Simulation summary

VCuZn2 [P4/mmm] by DFT-r2SCAN => position of the reflectivity dip 720 nm, reflectivity at the bottom of the spectral dip 53 %
La4GaTeS2 [P2/m] by r2SCAN+rVV10 => position of the reflectivity dip 390 nm, reflectivity at the bottom of the spectral dip 20 %
PdSr3As4 [Immm] by r2SCAN+rVV10 => position of the reflectivity dip 480 nm, reflectivity at the bottom of the spectral dip 32 %
Y2ScZr3N6 [C2/m] by DFT-r2SCAN => position of the reflectivity dip 490 nm, reflectivity at the bottom of the spectral dip 2 %
Ni7Fe [Fm-3m] by DFT-r2SCAN => position of the reflectivity dip 430 nm, reflectivity at the bottom of the spectral dip 62 %
Al4Cu [I4/m] by DFT-r2SCAN => position of the reflectivity dip 570 nm, reflectivity at the bottom of the spectral dip 73 %
Cr2GdSi2 [I4/mmm] by DFT-r2SCAN => position of the reflectivity dip 470 nm, reflectivity at the bottom of the spectral dip 43 %
IrNiFe6 [Cmmm] by DFT-r2SCAN => position of the reflectivity dip 400 nm, reflectivity at the bottom of the spectral dip 51 %